bare W(110), inhibitor layer of butanethiol (bound by BuSH → C4H9S* + ½ H2), 1.48 nm² cell by rev-vdW-DF2//r²SCAN+rVV10 (remark: r2SCAN+rVV10 missed its lab check on layers' densities and losses) -> reaction energy per newly adsorbed molecule as the surface density rises from 0 to 0.7 molecules/nm² -2.56 eV